According to RPBE//rev-vdW-DF2, an adlayer of hfac on Al/Cu-terminated θ-CuAl2(101) (1.88 nm² cell, hfac: hexafluoroacetylacetonate) (remark: not checked against measurements; the surface itself rearranges) has an average formation energy per adsorbate at a coverage of 0.5 nm⁻², relative to gas-phase H$_{2}$O, CH$_{4}$, HF and H$_{2}$ of 10.99 eV, an average formation energy per adsorbate at a coverage of 2.1 nm⁻², relative to gas-phase H$_{2}$O, CH$_{4}$, HF and H$_{2}$ of 10.93 eV and an average formation energy per adsorbate at a coverage of 2.7 nm⁻², relative to gas-phase H$_{2}$O, CH$_{4}$, HF and H$_{2}$ of 11.26 eV.
According to PBE0-D3(BJ)/SMD//B3LYP-D4, the aqueous cleavage of the Si-O bond of Si(OH)2-O in the ring Si(OH)2O(SiH2O)4 (a cluster model of SiO2) by two HF (associative mechanism, 3 additional explicit waters, preformed etchant complex at 1 mol/L) (remark: this method missed its lab check; the change with temperature is unreliable) has a common logarithm of the transition-state theory (TST) rate per bond per second with 1 molar pre-associated etchant at 80 °C of 3.2.